{"compound": "a free-standing (101) film of 8 cation layers cut from polar orthorhombic (Pca21) HfO2", "system": "polar axis c, with 3 × (O replaced by 2 F) on each face per 36 Å² cell", "method": "r²SCAN+rVV10", "remark": "not checked against measurements; it may have no barrier to the lower form; only metastable", "mean cation Bader charge in cation layer 7 (counted from the polarization's positive face) [e]": 2.69, "mean cation Bader charge in cation layer 8 (counted from the polarization's positive face) [e]": 2.74}